First-principles data

[HSE06] In5Ga2P5As2 (R3m, No. 160), -0.75% (0001) biaxial strain: volume per atom = 24.6 Å3/atom
[HSE06] Cs2N3I (P4/mbm, No. 127), with the lattice vectors of Rb2N3I: average nearest-neighbor distance = 2.280 Å, average nearest-neighbor distance at the 4-coordinate Cs site = 3.180 Å
[PBEsol] Rb2PtS2 (Immm, No. 71) (remark: without LO-TO splitting): maximum zone-center phonon frequency (no LO-TO splitting) = 349 cm⁻¹
[PBEsol] Ba2IrZnN (P4/mmm), -2% uniaxial strain along [110]: volume per atom = 24.3 Å3/atom
[TM] Sc3AlN (Cmmm, No. 65): E_form = -1.04 eV atom⁻¹
[PBEsol] FrKF2 (R-3m, No. 166), -2.4% (0001) biaxial strain: volume per atom = 22.7 Å3/atom
[HSE12] half-Heusler ScPdSb (F-43m, No. 216), +1.5% biaxial strain parallel to (001), zero out-of-plane strain: theoretical direct band gap = 1.464 eV
[PBEsol] Zr2Ti2SnSb (I4mm, No. 107) (remark: without LO-TO splitting): maximum zone-center phonon frequency (no LO-TO splitting) = 300 cm⁻¹
[PBEsol] YTaN2O (Fmm2, No. 42): volume per atom = 12.2 Å3/atom
[rVV10] Ti2SSe3 (Pm, No. 6), ε = +3% along [100], all other strain components zero (remark: without LO-TO splitting): maximum zone-center phonon frequency (no LO-TO splitting) = 326 cm⁻¹
[PBEsol] NaGaSeTe (I212121, No. 24): static dielectric constant ε0 = 10.4
[r²SCAN] Y2NiMg (P4/mmm, No. 123) (remark: doubtful): 300 K lattice-scattering resistivity along c = 37.07 μΩ-cm
[PBEsol] Cs3InCl6 (R-3, No. 148): average electron effective mass = 0.62 m₀
[r²SCAN] SrCaMg4Ga2Sn2 (Amm2, No. 38): E_form = -0.45 eV atom⁻¹
[r²SCAN] InGa4Sb2P3 (Cm, No. 8): hole effective mass mh* harmonically averaged over directions = 0.134 m₀, highest phonon frequency at q = 0 for the cell used in the calculation = 357.1 cm⁻¹, mixing energy relative to InGa4Sb5 and InGa4P5 in the Imm2 structure = 45.54 meV/atom
[PET-OMat-S (machine-learned potential)] Mo2GaC (R3m, No. 160) (remark: without LO-TO splitting): maximum zone-center phonon frequency (no LO-TO splitting) = 593 cm⁻¹
[HSE06] Ca3SeC3 (P-6m2, No. 187), uniaxial strain ∥ [0001]: -2.25%: min. optical phonon freq. at Γ (imag. as negative) = 88.68 cm⁻¹
[AK13] carbon dioxide (P42/mnm, No. 136): theoretical direct band gap = 8.704 eV
[r²SCAN] AgAlCl3Br (P1, No. 1), with the lattice vectors of AgGaCl3Br: average nearest-neighbor distance = 2.256 Å, average nearest-neighbor distance at the 4-coordinate Al site = 2.193 Å
[r2SCAN+D3(BJ)] InGaS2 (R3m, No. 160), uniaxial strain ∥ [0001]: -0.5%: energy relative to the unstrained structure = 0.062 meV/atom, uniaxial stress (tension positive) = -0.162 GPa
[PBEsol] Hf3ZrN4 (Pmmm): min. optical phonon freq. at Γ (imag. as negative) = 109.9 cm⁻¹, e-ph coupling constant = 0.687, electron mean free path (EMFP) at 300 K = 6.028 nm
[PBEsol] Ga2AlP3 (C2221, No. 20): min. optical phonon freq. at Γ (imag. as negative) = 94.28 cm⁻¹, orientation-averaged phonon thermal conductivity at 300 K = 41.99 W m⁻¹ K⁻¹, average lattice thermal conductivity of the isotopically pure crystal at 300 K = 42.78 W m⁻¹ K⁻¹
[PBEsol+DMFT] Ti2Sn (I4/mmm, No. 139), +2.4% [001]/[100] shear strain: max. long-lived d moment (PM state) = 0.187 μB, largest instantaneous d-shell moment m_inst = 1.683 μB, ratio of the quasiparticle effective mass to the band mass = 1.231
[r2SCAN+D3(BJ)] Sn3SeS5 (R3, No. 146), uniaxial strain ∥ [11-20]: -0.75%: lattice parameter a = 6.381 Å, c lattice constant = 18.08 Å, volumetric mass density = 4.673 g/cm3, average nearest-neighbor distance = 2.574 Å, minimum first-shell distance around Sn = 2.559 Å, distance from Sn to its farthest first-shell neighbor = 2.683 Å